Computed values

Cs2PbGeI6 (P4/mmm) by LDA -> directionally averaged hole effective mass (harmonic mean) 0.105 m_e